Task: estimate the r2SCAN meta-GGA result for triclinic SrMoO6Se (P-1, No. 2).
Answer: atomic volume 14.4 A^3/atom